Computed values

crystal & space group & method & result \\
\hline
Rh2Sc & Fd-3m & DFT-r2SCAN & bulk modulus B_0 189 GPa \\
CsK2Si2NH4F20 & P21 & DFT-r2SCAN & ρ_calc 2.56 g/cc; ΔE vs. competing phases 13 meV per atom; cohesive energy of the solid 3.80 eV atom⁻¹ \\
Ga3YO6 & Pna21 & DFT-r2SCAN & formation energy per atom -2.49 eV atom⁻¹ \\
ZrNb2O7 & Pnna & r2SCAN+rVV10 & calculated VBM–CBM gap 3.01 eV \\
RuFe(01-15) surface & R-3m & DFT-r2SCAN & work function Φ 4.45 eV \\
MoNa4Se5 & R-3m & DFT-r2SCAN & ρ_calc 4.24 g/cc; ΔE vs. competing phases 255 meV per atom; cohesive energy of the solid 3.00 eV atom⁻¹; DOS(E_F) 0.36 per eV per atom \\
CsCeBO6C & Cc & r2SCAN+rVV10 & formation energy per atom -2.53 eV atom⁻¹ \\
WNF & P4/nmm & DFT-r2SCAN & V/N 11.8 A^3/atom \\
Mn2Ca2C3 & C2/m & DFT-r2SCAN & largest atomic magnetic moment 1.01 μB; magnetisation μ_0M 0.00 T; absolute DOS spin polarization at E_F 0.00 %; min(E_non-FM) − E_FM -12 meV per magnetic atom \\
V2CS2 & P-3m1 & DFT-r2SCAN & net magnetization 0.00 Bohr magnetons per atom \\
Y4MnFe3O12 & P21/c & DFT-r2SCAN & net magnetization 0.20 Bohr magnetons per atom \\
Cs3PrN2 & P-1 & DFT-r2SCAN & formation energy per atom -0.46 eV atom⁻¹ \\